First-principles data

r2SCAN+rVV10//rev-vdW-DF2 gives cyclo-CH(CH₃)CH₂CH₂CH₂CH₂_ads at the Ir(100) surface (remark: the same calculation in rev-vdW-DF2 missed its lab check) an adsorption energy (negative if bound) of -1.03 eV and a formation energy (against CH4(g) and H2(g)) of 3.53 eV. RPBE//rev-vdW-DF2 gives SiCl3CH3 adsorbed on Si/Ti-terminated Ti5Si3(0001) (remark: the same calculation in rev-vdW-DF2 missed its lab check; the program warned about an electronic state) an adsorption energy (negative if bound) of 0.14 eV and a formation energy (against CH4(g), SiH4(g), HCl(g) and H2(g)) of -1.82 eV. r2SCAN+rVV10//rev-vdW-DF2 predicts that AlBr₂I on the Al-terminated (110) surface of D0₂₃ ZrAl₃ (remark: the same calculation in rev-vdW-DF2 missed its lab check) has an adsorption energy (negative if bound) of -2.57 eV and a formation energy (against Al(s), HBr(g), HI(g) and H2(g)) of -5.60 eV. optB88-vdW//rev-vdW-DF2 gives CH₃OH on Cp-precovered Ru(10-15) (1.8 Cp/nm²) (1.69 nm² cell) (remark: the same calculation in rev-vdW-DF2 missed its lab check on clean surfaces) an adsorption energy (negative if bound) of -0.87 eV.